Computed values

Task: estimate the DFT (PBE) result for orthorhombic ordered Sn0.5Si0.5Ge2Pb (Amm2, orthorhombic).
Answer: formation energy per atom 0.19 eV per atom